DFT results

compound & case & method & remark & solute-induced increase in specific grain boundary resistance [fΩ m²] & AR [fΩ m²] & mean electron reflection probability [%] & area-normalized Landauer conductance [×10¹⁵ S/m²] \\
\hline
O-doped Σ11(332)[1$\bar{1}$0] symmetric tilt grain boundary in bcc Mo & interstitial, 1.07 solute atoms per nm² & PBEsol + Landauer transport & the same calculation in r2SCAN missed its lab check on pure metals' clean boundaries; may not be converged & 0.008 & 0.894 & 52.7 & 0.5898 \\
Mg at the (10-11)[1-210] symmetric tilt grain boundary in hcp Ru & substituting for Ru, 1.52 solute atoms per nm² & r2SCAN + Landauer transport & this method missed its lab check on pure metals' clean boundaries; may not be converged & 0.202 & 0.486 & 44.1 & 0.9078 \\
sulfur incorporated on the aluminum sublattice at the Σ5 (210) symmetric tilt grain boundary about [001] in CsCl-type NiAl & 2.73 solute atoms per nm² & r2SCAN + Landauer transport & this method missed its lab check on pure metals' clean boundaries; may not be converged & 0.039 & 0.856 & 46.5 & 0.5438 \\
Σ3 (111)[1$\bar{1}$0] symmetric tilt grain boundary of CsCl-structured RuAl with substitutional Cu on Al sites & 6.49 solute atoms per nm² & PBEsol + Landauer transport & the same calculation in r2SCAN missed its lab check on pure metals' clean boundaries; may not be converged & -0.49 & 1.01 & 58.4 & 0.5769 \\
S at the Σ19 (331)[1-10] symmetric tilt grain boundary in fcc Cu & interstitial, 3.59 solute atoms per nm² & LAK + Landauer transport & the same calculation in r2SCAN missed its lab check on pure metals' clean boundaries; the solute changed the boundary's structure; may not be converged & 0.193 & 0.457 & 34.6 & 0.7561 \\
H impurity in a Σ7 [$\bar{1}$11](321) symmetric tilt boundary of FCC Rh & interstitial, 3.7 solute atoms per nm² & PBEsol + Landauer transport & the same calculation in r2SCAN missed its lab check on pure metals' clean boundaries; may not be converged & -0.014 & 0.492 & 53.0 & 1.077 \\
fcc Ir Σ9 (221)[1$\bar{1}$0] symmetrical tilt grain boundary containing P & interstitial, 4.51 solute atoms per nm² & PBEsol + SOC + Landauer transport & the same calculation in r2SCAN missed its lab check on pure metals' clean boundaries; may not be converged & 0.049 & 0.721 & 57.5 & 0.7972 \\
P substituting for Si at the (113) twin boundary in C54 TiSi2 & 1.4 solute atoms per nm², with a the shortest axis and c the longest & PBEsol + Landauer transport & the same calculation in r2SCAN missed its lab check on pure metals' clean boundaries; may not be converged & 0.13 & 1.79 & 51.8 & 0.2897 \\
Cl-substituted (112)[1$\bar{1}$0] STGB (Mo site) of C11b MoSi$_{2}$ & 2.44 solute atoms per nm² & r2SCAN + Landauer transport & this method missed its lab check on pure metals' clean boundaries; may not be converged; sensitive to the cell, as the crystal has few channels & -1.4 & 13.5 & 63.6 & 0.04720 \\